crystal; space group; functional; result
BaZn4Ga2 intermetallic; Cmmm; DFT-r2SCAN; "average atomic basin volume of barium from Bader analysis 25.8 Å³; average atomic basin volume of zinc from Bader analysis 17.3 Å³; average atomic basin volume of gallium from Bader analysis 21.3 Å³"
strontium europium titanium oxide SrEuTiO4; I4mm; DFT-r2SCAN; me* (∥ ab) 1.8 mₑ
YZnIn6 intermetallic; P4/mmm; DFT-r2SCAN; "bare Drude plasma energy 6.07 eV; smallest principal Drude plasma energy ħω_p 5.86 eV; first (lowest) plasmon energy 11.69 eV; plasmonic quality factor −ε1/ε2 at 633 nm 1.1; αs (opaque sample) 20 %; fraction of daylight transmitted by a 10-nm-thick film 14 %"
titanium nickel oxide Ti4Ni2O; Fd-3m; DFT-r2SCAN; "R(450 nm) 53 %; R(550 nm) 49 %; R(633 nm) 49 %; R(650 nm) 49 %"